| Formula | Theory | Interfacial dipole [eV] |
|---|---|---|
| Pm-3m ScAl3(111) on P3121 GaPO4(0001) | r2SCAN+rVV10 | 0.64 |
| monoclinic bismuth diselenide (10-1) on tetragonal zinc phosphide (101) | r2SCAN+rVV10 | 1.11 |
| PbI2 on PtSeTe | r2SCAN+rVV10 | -0.042 |
| orthorhombic Cu3Sn(100) on silica(100) (I-42d) | r2SCAN+rVV10 | -0.33 |
| Bi2Te2Se/tungsten diselenide bilayer | r2SCAN+rVV10 | 0.036 |
| cubic HfPdSn(110) on tetragonal iron trigallide (101) | r2SCAN+rVV10 | 0.17 |
| monoclinic ditellurium pentoxide (001) on indium monoselenide (0001) (P-6m2) | r2SCAN+rVV10 | 0.06 |
| tetragonal niobium arsenide (001) on titanium dioxide (112) (I4_1/amd) | r2SCAN+rVV10 | -0.94 |
| BiITe/bismuth triiodide bilayer | r2SCAN+rVV10 | 0.027 |
| orthorhombic BaAg2(011) on silica(100) (I-42d) | r2SCAN+rVV10 | -1.75 |
| Imma Zn2SnO4(101) [spinel (111)] on Pmc21 InGaN2(100) [wurtzite (11-20)] | r2SCAN+rVV10 | -0.02 |
| monoclinic boron carbide (010) on cubic lead selenide (100) | r2SCAN+rVV10 | 0.60 |
| cubic gadolinium stannate (110) on rhombohedral indium fluoride (10-14) | r2SCAN+rVV10 | -0.67 |
| hexagonal niobium nitride (10-10) on cubic YAG(110) | r2SCAN+rVV10 | 1.31 |
| C2221 BaNb2O6(001) on R-3m CaUO4(01-12) | r2SCAN+rVV10 | 0.66 |
| F-43m InP(100) on P-4m2 AlInAs2(001) [zincblende (100)], fit 4 | r2SCAN+rVV10 | -0.19 |
| tetragonal titanium diantimonide (101) on cubic cobalt triantimonide (110) | r2SCAN+rVV10 | -0.03 |
| cubic indium phosphide (100) on tetragonal cadmium tin arsenide (100), coincidence cell 3 | r2SCAN+rVV10 | 0.35 |
| P-421c Pd4Se(100) on F-43m GaAs(110) | r2SCAN+rVV10 | 0.58 |
| rhombohedral Sb2TeSe2(0001) on trigonal platinum disulfide (0001) | r2SCAN+rVV10 | -0.52 |
| I-42d MgSiAs2(101) on R-3m CuFeO2(01-12) | r2SCAN+rVV10 | -0.01 |
| cubic cuprous oxide (110) on tetragonal InGaAs2(100) [zincblende (110)] | r2SCAN+rVV10 | -0.08 |
| Aem2 Ta3S2(010) on P-43m Cu3NbS4(110) | r2SCAN+rVV10 | -1.74 |
| I-42d MgSiAs2(001) on P-4m2 AlInP2(001) [zincblende (100)], fit 3 | r2SCAN+rVV10 | -0.29 |
| orthorhombic iron diselenide (101) on cubic germanium(110) | r2SCAN+rVV10 | 0.03 |
| cubic boron arsenide (111)B on indium monoselenide (0001) (P6_3/mmc) | r2SCAN+rVV10 | 0.40 |
| rhombohedral Ba2NF(10-14) on tetragonal indium sulfide (001) | r2SCAN+rVV10 | -4.08 |
| cubic copper(110) on orthorhombic lanthanum yttrium oxide (001) | r2SCAN+rVV10 | 1.91 |
| Pm-3m ScRh3(111) on C2/c ZnSiO3(100) | r2SCAN+rVV10 | 1.20 |
| monoclinic Ni3Sn4(100) on orthorhombic lanthanum borate (100) | r2SCAN+rVV10 | 1.12 |
| PtSeTe/palladium diselenide bilayer | r2SCAN+rVV10 | -0.164 |
| TeO2 on BiITe | r2SCAN+rVV10 | -0.021 |